Task: estimate the r2SCAN result for KNaZnO2 (C2/c).
Answer: net magnetization 0.00 μ_B/atom

Q: What does r2SCAN give for Ac2Pt (Fd-3m)?
A: The net magnetization is 0.00 μ_B/atom.

Task: estimate the r2SCAN result for TmAuSi (P6̄m2) (remark: 4f moments left out).
Answer: net magnetization 0.00 μ_B/atom

Q: What does optB86b-vdW give for HgAs₂O₃ (P6/mmm)?
A: The net magnetization is 0.00 μ_B/atom.

Task: estimate the PBEsol result for LaRh (Cmcm).
Answer: net magnetization 0.00 μ_B/atom

Q: What does r2SCAN+D4 give for rhombohedral molybdenum disulfide?
A: The net magnetization is 0.00 μ_B/atom.

Q: What does r2SCAN give for TiCu₂P₂ (P3̄m1)?
A: The net magnetization is 0.00 μ_B/atom.

Q: What does r2SCAN give for LaPrMg₄ (F4̄3m) (remark: 4f moments left out)?
A: The net magnetization is 0.00 μ_B/atom.

Q: What does r2SCAN give for potassium hexafluorovanadate(V) (R3̄m)?
A: The net magnetization is 0.00 μ_B/atom.

Q: What does r2SCAN give for BaRhGe (Pnma)?
A: The net magnetization is 0.00 μ_B/atom.

Q: What does PBE give for BaY2In3 (P4/mmm)?
A: The net magnetization is 0.00 μ_B/atom.

Task: estimate the r2SCAN result for La₂CuSi₂ (Cmcm).
Answer: net magnetization 0.12 μ_B/atom